DFT results

At the GGA-PBE level, LiCuS (P6_3/mmc, hexagonal) shows a volume of 15.2 Å³ per atom.
According to GGA-PBE, PtRu2GaAl2 (Cmmm, orthorhombic) has a volume of 13.9 Å³ per atom.